| Compound | Symmetry | Method | Shear modulus μ [GPa] | Elastic modulus (E) [GPa] |
|---|---|---|---|---|
| SnS6 | P-1 | r²SCAN+rVV10 | 12 | 29 |